First-principles data

Compound & Space group & Theory & Result \\
\hline
Ni2FeRuO6 & R3 & r2SCAN+U & spin-spiral stabilization energy relative to the most stable collinear configuration 0.0 meV per magnetic atom; magnitude of the spin-spiral wave vector q 0 ° per nm; deviation from collinearity of the nearest mutually rotated spins in the spin spiral 0.00 °; relative reduction in the energy cost of a spin twist due to competing magnetic couplings 0.00 % \\
Zn$_2$FeScO$_5$ & No. 194 & r2SCAN+U & spin-spiral stabilization energy relative to the most stable collinear configuration 14.7 meV per magnetic atom; magnitude of the spin-spiral wave vector q 733 ° per nm; spin-spiral period 5 angstrom; deviation from collinearity of the nearest mutually rotated spins in the spin spiral 60 ° \\